DFT results

Cu3VS3Te (space group R3m) was studied in TPSSh, where its theoretical band gap equals 1.48 eV.

η-AuSn4 (space group Ccce) (+1.6% uniaxial strain along [001]) was studied in DFT-HSE06, where its theoretical band gap equals 0.00 eV.

CaMg5Se6 (calcium magnesium selenide) (space group C2/m) (+1% biaxial strain in the (100) plane) was studied in TASK, where its theoretical band gap equals 4.31 eV.

LiY2AuO2Te2 (space group P-4m2) (+1.6% uniaxial strain along [100]) was studied in evGW0@r2SCAN, where its theoretical band gap equals 1.55 eV.

Within DFT-HSE06, Ge5SiN8 (space group R-3m) is found to have a theoretical band gap of 3.49 eV.

the Rh-Co compound RhCo5 (space group P4/mmm) (on the lattice of RhCu5) was studied in DFT-r2SCAN, where its theoretical band gap equals 0.00 eV.

Tl2MnSnS4 (thallium manganese tin sulfide) (space group I-42m) was studied in DFT (LDA), where its theoretical band gap equals 0.51 eV.

Within r2SCAN0, Zr2N2O (space group I4/mmm) (+1.6% biaxial strain in the (001) plane) is found to have a theoretical band gap of 3.58 eV.

TiSi2C3 (space group I-4m2) (-0.75% uniaxial strain along [001]) was studied in DFT-HSE06, where its theoretical band gap equals 1.69 eV.

Within DFT-HSE06, the Ta-Zr compound Ta2Zr3 (space group Fmmm) is found to have a theoretical band gap of 0.00 eV.

SrPbSe2 (strontium lead selenide) (space group P4/mmm) was studied in HSEsol, where its theoretical band gap equals 1.25 eV.

Within rSCAN, the La-Rh-Ni-Ga compound LaRhNiGa2 (space group I-4m2) (on the lattice of SrRhNiGa2) is found to have a theoretical band gap of 0.00 eV.

Within DFT-HSE06, KAlSbH (space group R3m) is found to have a theoretical band gap of 2.40 eV.

Within HISS+SOC, Al2ZnGeO6 (space group R3) is found to have a theoretical band gap of 6.99 eV.

HOF (space group P2_12_12_1) (at 3 GPa) was studied in DFT (LDA), where its theoretical band gap equals 3.32 eV.

Y2Al2Se (yttrium aluminum selenide) (space group R-3m) (on the lattice of Y2Ga2Se) was studied in TM, where its theoretical band gap equals 0.00 eV.